DFT results

| Compound | Symmetry | System | Method | Remark | CBM effective mass [m₀] | experiment |
|---|---|---|---|---|---|---|
| WSnO5 | Cc, monoclinic | - | MS2 | - | 1.33 | - |
| Hf3PbCa2O9 | P4/mmm, tetragonal | - | DFT-PBE | - | 0.76 | - |
| Al3LuLa2O9 | Cmmm, orthorhombic | - | LAK | - | 0.53 | - |
| TiLa2PbO6 | R32, rhombohedral | at 6 GPa | DFT (r2SCAN) | - | 2.95 | - |
| 27R-SiC | R3m | -1.2% biaxial strain in the (0001) plane | DFT-PBEsol | - | 0.39 | unstrained SiC (α, P63mc): electron mass = 0.6 m_e (averaged effective mass) |
| SrCaMoWO8 | I-4 | +3% biaxial strain in the (001) plane, other dimensions held | DFT-PBE | doubtful | 3.01 | - |
| K2SnCl6 | Fm-3m | +2.4% uniaxial strain along [110] | PW91 | - | 0.53 | - |
| Ga4N3Cl3 | - | two-dimensional crystal, +1% uniaxial strain along a shortest lattice vector | DFT (LDA) | - | 0.36 | - |
| TiPbNa2O4 | I-4m2, tetragonal | - | DFT-PBE | doubtful | 0.99 | - |
| TiSi3O8 | Fmm2, orthorhombic | - | DFT-PBEsol | doubtful | 5.79 | - |
| MgZnTe2 | P-4m2 | +1.6% biaxial strain in the (110) plane | PBE+D3(BJ) | - | 0.12 | - |
| Al3ScB2N6 | Cm, monoclinic | - | DFT (LDA) | - | 1.99 | - |
| HgCd2S2Se | Imm2, orthorhombic | - | DFT-PBE | doubtful: the gap is so narrow that the bands may be inverted | 0.03 | - |
| MgZnO2 | P3m1 | - | revPBE | - | 0.25 | - |
| GaScAl2O6 | R3 | -2.25% biaxial strain in the (0001) plane, other dimensions held | AM05 | doubtful | 0.53 | - |
| Pb2CdMgO4 | P4mm, tetragonal | - | DFT (LDA) | - | 0.58 | - |
| Hf3ZrO8 | P-4m2 | +2% biaxial strain in the (110) plane | DFT-PBEsol | - | 1.02 | - |
| BaSrTi2O6 | P4/mmm | +3% shear strain between [110] and [001] | vdW-DF-cx | doubtful: the result may have an error that comes from the set-up or the analysis | 0.57 | - |
| kyanite (Al2SiO5) | - | at 3 GPa | mBJ | - | 0.46 | - |
| Al4SiO8 | C2/m, monoclinic | at 1.5 GPa | DFT-PBEsol | - | 0.40 | - |
| indium monosulfide | - | two-dimensional crystal, +3.2% uniaxial strain in its plane, at right angles to a shortest lattice vector, other dimensions held | DFT (r2SCAN) | - | 0.24 | - |
| Tl3AsS3 | R3m | +4.5% shear strain between [0001] and [11-20] | DFT-PBE | - | 0.33 | - |
| SrKCO3F | P-6m2, hexagonal | - | DFT-PBE | - | 0.62 | - |
| cubic cesium antimonide | - | +2.4% uniaxial strain along [110], other dimensions held | GLLB-SC | - | 0.34 | - |